DFT results

- ordered NiGe0.125Si0.875 (Pm, #6), [100] axis strained uniaxially by +4.5%: r2SCAN (remark: doubtful) strain energy per atom 9.105 meV/atom
- CSi3 (R3m, #160), +2.4% biaxial strain parallel to (0001): PBEsol (remark: doubtful) strain energy per atom 5.551 meV/atom